Simulation summary

formula & symmetry & system & method & result \\
\hline
NiGaCr4Se8 & F-43m & (100) surface, ending in half a plane of Ni over Cr2Se4, from the bulk band edges & HSE & ionization potential 5.67 eV \\
In2SiF6 & Fmmm & (013) surface, ending in In over F, F and SiF2 & r²SCAN+rVV10 & tensile surface stress τ averaged over in-plane directions 0.1 N/m \\
ZnIn$_2$SnP$_4$ & I$\bar{4}$2m & vacancy on the phosphorus sublattice (V$_{\mathrm{P}}$), in the growth that favours it most & r²SCAN with HSE06 band edges & ΔE$_f$(q = +3) with the Fermi energy at the VBM 1.51 eV; ΔE$_f$(q = +2) with the Fermi energy at the VBM 1.29 eV; ΔE$_f$(q = +1) with the Fermi energy at the VBM 1.05 eV; ΔE$_f$(q = 0) with the Fermi energy at the VBM 1.80 eV; ΔE$_f$(q = -1) with the Fermi energy at the VBM 2.66 eV; ΔE$_f$(q = -2) with the Fermi energy at the VBM 4.87 eV \\
NiP(001) slab & Cmc2$_1$ & outermost layer a half-occupied layer of P, subsurface 2 Ni & r²SCAN & electron work function 5.07 eV \\